First-principles data

compound  space group  functional  hyperbolic window width [eV]  average interband ε₂ between 800 and 2500 nm
MgNi₂Si  P6₃/mmc  r²SCAN  0.00  19
AsTe₂  P-3m1  r2SCAN+rVV10  0.00  56
BaPdAs₂  Cmcm  r²SCAN  0.00  24
LaSc2Cu  P4/mmm  r²SCAN  0.00  34
Ca₂Rh₃PtSi₄  P-4m2  r²SCAN  0.00  47
CrPd₂Pt  P4/mmm  r²SCAN  0.00  50
ZrPd₅In₄  P4/mmm  r²SCAN  0.00  35
LaIrCuAl₅  Imm2  r²SCAN  0.00  35
SrAu₄ZnIn  I-4m2  r²SCAN  0.00  45
La₃Zn₈Ga₃  C2/m  r²SCAN  0.00  48
Ca₂Pt₆BP  Pmmn  r²SCAN  0.00  40
NiCuAs₂  P-3m1  r²SCAN  0.00  44
HfMo₅  Cmmm  r²SCAN  0.00  42
Ca₂Ag₃InGa₄  P-4m2  r²SCAN  0.00  32
Sr2Zn2Al  Immm  r²SCAN  0.00  28
Cu₇GaAl₄  P-1  r²SCAN  0.00  35
LaPt₂GaAl  I-4m2  r²SCAN  0.00  30
Ta₃NbC  C2/m  r²SCAN  0.00  34
Sc2Mo  P4/nmm  r²SCAN  0.00  45
YPd3Ga2  P6/mmm  r²SCAN  0.00  26
Ca2Au3Ga2  C2/m  r²SCAN  0.00  37
LaNi5B2  Immm  r²SCAN  0.00  40
La₂RuAuN  P4/mmm  r²SCAN  0.00  26
La₂Pd₂Ag  P4/mbm  r²SCAN  0.00  37
NaLaPd₂In₄  Amm2  r²SCAN  0.00  39
MgZr6Zn2  C2/m  r²SCAN  0.00  49
Ag5Al7  Amm2  r²SCAN  0.00  75
Sr₂NiAg  Amm2  r²SCAN  0.00  22
Os₂Al₃  I4/mmm  r²SCAN  0.68  6.0
V4SiC2  Cmcm  r²SCAN  0.00  45
ScCo2B2C  I4/mmm  r²SCAN  0.00  36
Cu2Al  P-3m1  r²SCAN  0.00  9.5